DFT results

crystal & method & remark & result \\
\hline
a-Sc$_{0.5}$Ti$_{0.5}$O$_{1.07}$N$_{0.46}$/In$_{2}$AsP heterojunction & dielectric-dependent PBE0 & a learned potential made the glass; this method failed its lab check & theoretical insulator gap 3.691 eV \\
Fd-3m NdMg2(111) on R3m InSe(0001) & r²SCAN+rVV10 & this method failed a lab check: work of separation & work of separation 1.84 J/m² \\
D03 LaMg$_{3}$(111) grown on rhombohedral Al$_{2}$O$_{3}$(01$\bar{1}$2) & r²SCAN+rVV10 & - & shortest distance across 1.97 Å; interface dipole 0.67 eV \\
cubic LuS(100) grown on cubic MnS(100) & r²SCAN+rVV10 & this method failed a lab check: work of separation & work of separation 1.35 J/m² \\
orthorhombic Si$_{2}$CN$_{4}$(100) grown on hexagonal Co(10$\bar{1}$1), which rearranged & r²SCAN+rVV10 & this method missed its lab check & static permittivity of the film's bulk crystal along the normal 5.17; electronic permittivity of the film's bulk crystal along the normal 2.85 \\
YIr on InAlP2(001) & DFT-r2SCAN & - & interface energy -0.50 J/m² \\
R-3m YOF(0001) on F-43m GaP(111)B & r²SCAN+rVV10 with HSE06 band edges & - & valence offset (film less substrate) -2.90 eV; conduction offset (film less substrate) 1.54 eV \\
In$_{0.625}$Al$_{0.375}$As$_{0.625}$P$_{0.375}$/In$_{0.625}$Al$_{0.375}$As$_{0.8125}$P$_{0.1875}$ interface on a (001) InP substrate & HSE06 + spin-orbit coupling & - & electron barrier from the first layer into the second -0.085 eV; hole barrier from the first layer into the second -0.060 eV; theoretical first layer's gap 1.472 eV; theoretical second layer's gap 1.326 eV \\
P63/mmc Pt2Si3(0001) on I-42d ZnSnP2(110) & r²SCAN+rVV10 with HSE06 band edges & this method failed a lab check: a barrier's change between two metals on one substrate & electron barrier 1.07 eV; hole barrier 0.65 eV \\
GaP$_{0.9375}$Sb$_{0.0625}$/AlP interface on a (001) AlP substrate & HSE06 + spin-orbit coupling & - & electron barrier from the first layer into the second -0.559 eV; hole barrier from the first layer into the second 0.856 eV; theoretical first layer's gap 1.953 eV; theoretical second layer's gap 2.250 eV \\
monolayer ZrSe2 on Re(0001) & r²SCAN+rVV10 with HSE06 band edges & this method failed a lab check: a barrier's change between two contacts, against spectra & electron barrier 0.294 eV; hole barrier 0.748 eV \\
largely disordered IrY/a-HfO$_{2}$ interface & r²SCAN with HSE06 band edges & a learned potential made the glass; doubtful & hole barrier 4.288 eV \\
Nb3Ga on diamond(001) & DFT-r2SCAN & - & interface energy 2.93 J/m² \\
cubic Si(100) deposited on tetragonal TlSe(110) & r²SCAN+rVV10 with HSE06 band edges & - & valence offset (film less substrate) -0.20 eV; conduction offset (film less substrate) 0.39 eV \\
ScNiGa$_{2}$ in contact with AlGaN$_{2}$(000$\bar{1}$) & r²SCAN with HSE06 band edges & this method failed its lab check & electron barrier 2.07 eV; hole barrier 2.11 eV \\
tetragonal NbAs(001) contact on half-Heusler LiZnP(110) & r²SCAN+rVV10 with HSE06 band edges & this method failed a lab check: a barrier's change between two metals on one substrate & electron barrier 0.96 eV; hole barrier 0.90 eV \\
Au(111) bonded to ZrSiO$_{4}$(100) & r²SCAN+rVV10 with HSE06 band edges & - & electron barrier 2.36 eV \\
cubic GaAs(110) grown on cubic HfO$_{2}$(110) & r²SCAN+rVV10 & - & work of separation 0.77 J/m²; shortest distance across 1.85 Å; interface dipole 1.80 eV \\
YB$_{12}$ in contact with GaN(10$\bar{1}$0) & DFT-r2SCAN & - & interface energy 2.02 J/m² \\
Pt3Sn on c-BN(001) & DFT-r2SCAN & - & interface energy 4.61 J/m² \\
cubic AgCl(100) deposited on monoclinic Li$_{3}$TaO$_{4}$(001) & r²SCAN+rVV10 with HSE06 band edges & - & valence offset (film less substrate) 1.54 eV; conduction offset (film less substrate) -2.26 eV \\
tetragonal CuInS$_{2}$(110) grown on cubic CeO$_{2}$(110) & r²SCAN+rVV10 & - & work of separation 1.31 J/m²; shortest distance across 1.95 Å; interface dipole 1.78 eV \\
BaZr$_{0.75}$Ti$_{0.25}$O$_{3}$/LaScO$_{3}$ interface on a (001) BaZr$_{0.75}$Ti$_{0.25}$O$_{3}$ substrate & a dielectric-dependent hybrid + spin-orbit coupling & - & hole barrier from the first layer into the second -0.091 eV; theoretical first layer's gap 4.255 eV; theoretical second layer's gap 5.994 eV \\
tetragonal NbAs(001) contact on tetragonal BaSe$_{3}$(001) & r²SCAN+rVV10 with HSE06 band edges & this method failed a lab check: a barrier's change between two metals on one substrate & electron barrier 0.33 eV; hole barrier 1.53 eV \\